First-principles data

pristine GaAs (110) facet, surface As atom (bonded to H and 3 Ga; 0.6 Å below the adsorbate-free surface's top heavy atom) beside the adsorbed product of the step N2H4 → NHNH2* + H* (N2H4 dissociates at a bond to H), θ = 0.74 nm⁻²; HSE06 ΔSCF on r2SCAN+rVV10 geometries (remark: its lab check passed, but had no case like this; the product may have lower forms); core-level As 3d5/2 binding-energy shift (relative to the substrate's own line) 0.48 eV